When GaEt3 adsorbed on bare α-Al2O3(0001) (coverage 0.73 per nm², intact) is calculated with r2SCAN+rVV10 (remark: not checked against measurements; at best metastable, as a reacted form is lower in r2SCAN+rVV10), the adsorption energy (negative if bound) is -2.23 eV.
We ran optB88-vdW//rev-vdW-DF2 on H2 adsorbed on the Si-terminated TiSi(210) surface (b < c < a) (remark: the same calculation in rev-vdW-DF2 missed its lab check) and found that its adsorption energy (negative if bound) is -0.36 eV.
We ran rev-vdW-DF2 on cyclo[C(CH2CH3)(SiH3)CHCHCHCH] on Ru/Si-terminated CsCl-type RuSi(110) (remark: this method missed its lab check) and found that its adsorption energy (negative if bound) is -2.49 eV and its formation energy (against CH4(g), SiH4(g) and H2(g)) is 4.72 eV.
When NH3 adsorbed on fluorinated monoclinic HfO2(001), with 7.6 bridging F per nm² (coverage 0.95 per nm², intact) is calculated with r2SCAN+rVV10 (remark: not checked against measurements; one of several forms of this termination; the surface is metastable, as it has a lower form), the adsorption energy (negative if bound) is -1.59 eV.
When BF3/a-InGaZnO4, clean amorphous surface (coverage 0.86 per nm², intact) is calculated with ωB97M-V//r2SCAN+rVV10 (remark: not checked against measurements; one small patch, and a learned potential made the glass), the adsorption energy (negative if bound) is -1.90 eV.
We ran RPBE//rev-vdW-DF2 on SiH2I2 adsorbed on Ni-terminated δ-Ni2Si(100) (axes b < a < c) (remark: the same calculation in rev-vdW-DF2 missed its lab check; an adsorbate has partly split; some starts fell apart, so it may be short-lived) and found that its adsorption energy (negative if bound) is -1.35 eV and its formation energy (against HI(g), SiH4(g) and H2(g)) is -2.57 eV.
We ran RPA@PBEsol//r2SCAN+rVV10 on AlCl3 adsorbed on bare β-Ga2O3(010) (coverage 0.73 per nm², intact) (remark: not checked against measurements; counts from the monomer, though the vapour can be largely dimers; the surface is metastable, as it has a lower form; at best metastable, as a reacted form is lower in r2SCAN+rVV10) and found that its adsorption energy (negative if bound) is -3.27 eV.
We ran RPBE//rev-vdW-DF2 on CH3/Mo(321) (remark: the same calculation in rev-vdW-DF2 missed its lab check) and found that its adsorption energy (negative if bound) is -2.34 eV and its formation energy (against CH4(g) and H2(g)) is 0.03 eV.
We ran vdW-DF2 on MgCp2 adsorbed on TiN(111), with a full layer of O in the places of the next N (coverage 1.08 per nm², intact) (remark: not checked against measurements; an idealized termination) and found that its adsorption energy (negative if bound) is -0.47 eV.
When Ti(OiPr)4 adsorbed on bare Ru(0001) (coverage 0.63 per nm², intact) is calculated with vdW-DF2 (remark: the same calculation in r2SCAN+rVV10 missed its lab check), the adsorption energy (negative if bound) is -1.73 eV.
We ran ωB97M-V//r2SCAN+rVV10 on PH3 adsorbed on Si(100)-(2×1), with one OH and one H on each dimer, and every OH on the same side of the row (coverage 0.85 per nm², intact) (remark: not checked against measurements) and found that its adsorption energy (negative if bound) is -0.31 eV.
We ran r2SCAN+rVV10//rev-vdW-DF2 on CO adsorbed on Ni(111) (remark: the same calculation in rev-vdW-DF2 missed its lab check) and found that its adsorption energy (negative if bound) is -2.03 eV and its formation energy (against CH4(g), H2O(g) and H2(g)) is 1.04 eV.